Computed values

As2PbSi (R3m); PET-MAD-S 1.6+D3(BJ) (machine-learned potential) (remark: doubtful: the cell is unstable against strain in DFT); elastic constant C11: 79.37 GPa; elastic constant C12: 21.32 GPa; elastic constant C13: 4.45 GPa; elastic constant C33: 30.40 GPa; elastic constant C44: -1.14 GPa
Cu2In2S3Se (C2), +1% uniaxial strain parallel to [010]; DFT (PBEsol); atomic volume: 22 Å3/atom
ZrTiNbN3 (Imm2), -2.25% uniaxial strain along [100]; DFT (PBE); density of states N(E) averaged over approximately EF ± 0.2 eV: 0.412 states/eV per atom; strain-induced change in total energy: 6.821 meV atom⁻¹; σ (uniaxial, tension positive): -8.877 GPa
B2Fe2Li2O7 (P-31c); PBE+U; magnetic moment per atom: 0.0 μ_B/atom
HgZn4S3Se2 (Cm), +1% biaxial strain in the (0001) plane; DFT (PBEsol); atomic volume: 22 Å3/atom
Al2Si2Y (P-3m1); r2SCAN meta-GGA; density of states N(E) averaged over approximately EF ± 0.2 eV: 0.307 states/eV per atom; temperature of fusion (T_fus): 1220 K
zhangpeishanite (BaClF), pressure: 0.5 GPa; PBEsol+D3; electron effective mass m*: 0.57 m₀
cubic perovskite CaHfO3 (Pm-3m); r2SCAN meta-GGA; mass per unit volume: 6.572 g/cm^3; lattice parameter a: 4.069 Å